compound, space group, system, method, remark, result
Cu₅Pd₄, "Immm, #71", "(001)-oriented surface, film 10.6 angstroms in thickness", DFT (r2SCAN), -, "near-Fermi-level density of states (DOS, window half-width ≈ 0.2 eV) 0.508 states/eV per atom"
Al₂PdZr₂, "P4/mbm, #127", -, HSE12, -, "near-Fermi-level density of states (DOS, window half-width ≈ 0.2 eV) 0.232 states/eV per atom"
YTe₂, "P4/nmm, #129", "(100)-oriented surface, film 19.7 angstroms in thickness", DFT (r2SCAN), doubtful, "near-Fermi-level density of states (DOS, window half-width ≈ 0.2 eV) 0.232 states/eV per atom"
AuVNb₂, "P4/mmm, #123", -, DFT (LDA), -, "near-Fermi-level density of states (DOS, window half-width ≈ 0.2 eV) 0.920 states/eV per atom; Fermi velocity averaged over the Fermi surface 3.753 10⁵ m/s"